Compound & Space group & Case & Functional & Work function [eV] \\
\hline
monoclinic Ca₃PdZn₈(100) surface & C2/m & 4.4 Å thick & r2SCAN+D3(BJ)-ATM & 3.35 \\
Zr4TiC5 & I4/mmm & (110) surface, 4.6 Å film & r2SCAN & 3.09 \\